Calculated properties

Compound	System	Method	Remark	Energy relative to the wurtzite phase [meV per formula unit]
layered hexagonal (held flat) GaN with Mg on 12.5% of the cation sites and W on 4.17% of the cation sites	stress-free, one quasi-random Ga40Mg6W2N48 cell	HSE06 on r2SCAN+rVV10 geometries	not checked against measurements	338.7
zincblende ZnO with 4.17% Mn cation substitution	relaxed lattice parameters and positions (zero stress), one Zn₄₆Mn₂O₄₈ SQS, no configurational averaging	LDA	not checked against measurements	11.1
Ca-Sn co-doped h-BN-like GaN (16.7% Ca, 16.7% Sn of cation sites), constrained to be planar	relaxed lattice parameters and positions (zero stress), one Ga₃₂Ca₈Sn₈N₄₈ SQS, no configurational averaging	HSE06 on r2SCAN+rVV10 geometries	not checked against measurements	330.9
strontium and germanium co-doped AlN, rocksalt phase, at 8.33% and 8.33% of the cation sites, respectively	relaxed lattice parameters and positions (zero stress), one Al₄₀Sr₄Ge₄N₄₈ SQS, no configurational averaging	LDA	the same calculation in r2SCAN+rVV10 missed its lab check	351.2